DFT results

ordered SnS0.5Se1.5 [C2/m] | PET-MAD-S 1.6+D3(BJ) (machine-learned potential) | volume per atom 25 A^3/atom